DFT results

non-crystalline In–Ga–Zn oxide with [In]:[Ga]:[Zn] = 3:1:1, O atom (bonded to 3 In and 1 Zn; 2.81 Å from the defect) at an O vacancy holding one H (charge +1; as H on metal; the missing O was bonded to 2 In and 2 Zn; nearest metals Zn at 2.0 Å, In at 2.1 Å, In at 2.4 Å, Zn at 2.6 Å and Zn at 3.1 Å)
functional: r²SCAN
remark: such values missed their lab check; a learned potential made the glass
¹⁷O quadrupole coupling C_Q (eQV_zz/h): 2.31 MHz
EFG tensor asymmetry: 0.48